1. α-quartz SiO₂(0001) with 9.7 × 10¹⁴ F atoms/cm², etch step (*O)SiF3 + H(g) → *O• + SiHF3(g) (H• breaking the last Si-O back bond, from the Si side; once the site has reacted with 1 HF), 1.44 nm² cell: r²SCAN+rVV10 (remark: one edge is a state of the slab's back) E_LUMO of the reacted slab (E_vac = 0, any gas product removed) -7.00 eV